DFT results

r2SCAN+rVV10 on r2SCAN geometries gives the recoil ejection of SiF2 from the surface of clean Si(100)-p(2×2) buckled-dimer surface after addition of 8.5 F atoms per nm² (whole SiF₂ group kicked along the outward surface normal, 2 Si–Si bonds to the surface, group's Si atom 1.49 Å below the topmost atom, 1.18 nm² cell, 0 K) (remark: the same calculation in r2SCAN missed its lab check on differences between elements' cohesive energies) a neutral SiF₂ removal energy at frozen geometry of 3.69 eV.
r²SCAN gives the recoil ejection of SiF3 from the surface of (100) face of Si₀.₅Ge₀.₅, 2×1 reconstructed and covered with one hydrogen per dimer atom, after gaining 3.3 HF units per square nanometer (entire SiF₃ fragment knocked perpendicularly away from the surface, initially held by 1 Si–Ge bond with its Si atom 1.40 Å lower than the highest atom, lateral cell area 1.22 nm², 0 K) (remark: not checked against measurements) a neutral SiF₃ removal energy at frozen geometry of 3.01 eV.
PBEsol on r2SCAN geometries gives the recoil ejection of F from the surface of rearranged form of amorphous SiO2 with OH, then modified (added HF: 0.7 per nm²) (1.45 nm² slab at 0 K, F launched along the outward normal from 1.47 Å below the top atom, 1 bond to substrate Si) (remark: not checked against measurements; a learned potential made the glass) an unrelaxed removal energy of neutral F (all atoms fixed) of 7.41 eV.